Calculated properties

| compound | case | method | remark | C_Q(¹⁷O) [MHz] | quadrupolar asymmetry parameter η_Q |
|---|---|---|---|---|---|
| amorphous InGaZnO4 (cooled at 3 K/ps) | O atom (bonded to 2 In and 1 Zn; 3.90 Å from the defect) at an O vacancy holding one H (charge -1; as H on metal; the missing O was bonded to 2 In and 1 Ga; nearest metals Ga at 1.7 Å, In at 1.8 Å, In at 2.2 Å, Ga at 3.3 Å and Zn at 3.5 Å) | DFT-r2SCAN | such values missed their lab check; a learned potential made the glass; it may ionize in a larger cell; metals trap two of the electrons, and in HSE06 such forms are almost never as stable as charge +1 | 5.19 | 0.26 |